| Compound | Case | Method | Remark | log10(r/s⁻¹) for barrier crossing per vacant site from the gas at 1 Torr and 25 °C | log10(r/s⁻¹) for barrier crossing per vacant site from the gas at 1 Torr and 250 °C | log10(r/s⁻¹) for barrier crossing per vacant site from the gas at 1 Torr and 600 °C | log10 of the rate constant in s⁻¹ for passage from the adsorbed state through the TS at 25 °C | log10 of the rate constant in s⁻¹ for passage from the adsorbed state through the TS at 250 °C | log10 of the rate constant in s⁻¹ for passage from the adsorbed state through the TS at 600 °C |
|---|---|---|---|---|---|---|---|---|---|
| amorphous SiO2 with a surface F coverage of 4.1 nm⁻² | etch step (*O)SiF3 + CH3F(g) → *OCH3 + SiF4(g) (CH3F breaking the last Si-O back bond; once the site has reacted with 2 HF), initial coordination shell of the reacting Si: 3 F at 1.56, 1.57 and 1.57 Å plus 1 O at 1.60 Å, scissile bond 1.60 Å, supercell area 1.45 nm² | transition-state theory on r2SCAN+rVV10 | this method missed its lab check on barriers; one patch of a glass that a learned potential made; one site of one small amorphous model; the surface is metastable, as it has a lower form | -38.9 | -21.9 | -12.5 | -34.5 | -15.4 | -5.1 |